1. Ta$_{2}$Pt$_{9}$Ag (P4/mmm, No. 123), neutral V$_\text{Pt}$ defect (site 4 of 4), 24 atoms per supercell: r2SCAN average outward displacement of the defect's nearest neighbors -0.043 Å, largest displacement magnitude among host-lattice atoms 0.178 Å
2. WMoS3Se (Imm2), neutral W vacancy, 24-atom cell: r2SCAN+D3(BJ) average outward displacement of the defect's nearest neighbors 0.008 Å, largest displacement magnitude among host-lattice atoms 0.452 Å
3. YSc$_{4}$ (I4/mmm, No. 139), neutral Y$_\text{Sc}$ defect (next to 12 Sc), 25 atoms per supercell: r2SCAN average outward displacement of the defect's nearest neighbors 0.042 Å, largest displacement magnitude among host-lattice atoms 0.048 Å
4. WPd$_{12}$In$_{3}$ (P4/mmm, No. 123), neutral V$_\text{Pd}$ defect (site 2 of 5), 32 atoms per supercell: r2SCAN average outward displacement of the defect's nearest neighbors -0.026 Å, largest displacement magnitude among host-lattice atoms 0.044 Å
5. Mg$_{2}$Cd$_{2}$ZnTe$_{5}$ (Cm, No. 8), neutral V$_\text{Cd}$ defect (site 2 of 2), 40 atoms per supercell: r2SCAN average outward displacement of the defect's nearest neighbors -0.205 Å, largest displacement magnitude among host-lattice atoms 0.251 Å
6. CdZnSeTe (P1), neutral Te vacancy (site 1 of 4), 32-atom cell: r2SCAN average outward displacement of the defect's nearest neighbors -0.325 Å, largest displacement magnitude among host-lattice atoms 1.466 Å
7. V$_{3}$WMn$_{4}$ (Pmmm, No. 47), neutral Mn$_\text{V}$ defect (8-fold site), 32 atoms per supercell: r2SCAN (remark: doubtful) average outward displacement of the defect's nearest neighbors 0.049 Å, largest displacement magnitude among host-lattice atoms 0.052 Å
8. BaPd$_{2}$PSb (I4/mmm, No. 139), neutral V$_\text{Ba}$ defect, 30 atoms per supercell: r2SCAN average outward displacement of the defect's nearest neighbors -0.003 Å, largest displacement magnitude among host-lattice atoms 0.191 Å
9. Ta$_{6}$Nb$_{2}$CN$_{3}$ (P2/m, No. 10), neutral V$_\text{N}$ defect (site 1 of 3), 24 atoms per supercell: r2SCAN average outward displacement of the defect's nearest neighbors -0.009 Å, largest displacement magnitude among host-lattice atoms 0.024 Å
10. CaLa$_{4}$Ag$_{5}$ (P4/mmm, No. 123), neutral Ca$_\text{La}$ defect (site 1 of 2), 40 atoms per supercell: r2SCAN average outward displacement of the defect's nearest neighbors -0.014 Å, largest displacement magnitude among host-lattice atoms 0.065 Å
11. Lu5Rh3 (P63/mcm), neutral Rh-on-Lu antisite (8-fold site), 32-atom cell: r2SCAN average outward displacement of the defect's nearest neighbors -0.007 Å, largest displacement magnitude among host-lattice atoms 0.269 Å
12. Nb$_{2}$Co$_{3}$Cu (R$\bar{3}$m, No. 166), neutral V$_\text{Cu}$ defect, 24 atoms per supercell: r2SCAN average outward displacement of the defect's nearest neighbors -0.114 Å, largest displacement magnitude among host-lattice atoms 0.128 Å
13. NbWRuCo$_{5}$ (Pmm2, No. 25), neutral V$_\text{Co}$ defect (site 2 of 5), 32 atoms per supercell: r2SCAN average outward displacement of the defect's nearest neighbors -0.005 Å, largest displacement magnitude among host-lattice atoms 0.089 Å
14. ordered Sc$_{0.625}$In$_{0.375}$N (P2/m, No. 10), neutral V$_\text{N}$ defect (site 2 of 4), 32 atoms per supercell: r2SCAN average outward displacement of the defect's nearest neighbors 0.035 Å, largest displacement magnitude among host-lattice atoms 0.116 Å
15. Sr$_{3}$Al$_{11}$ (Immm, No. 71), neutral V$_\text{Al}$ defect (5-fold site), 42 atoms per supercell: r2SCAN average outward displacement of the defect's nearest neighbors 0.065 Å, largest displacement magnitude among host-lattice atoms 0.567 Å
16. Sr$_{2}$MgGa$_{3}$Sn$_{4}$ (C222, No. 21), neutral V$_\text{Sn}$ defect (site 2 of 3), 30 atoms per supercell: r2SCAN average outward displacement of the defect's nearest neighbors -0.833 Å, largest displacement magnitude among host-lattice atoms 2.832 Å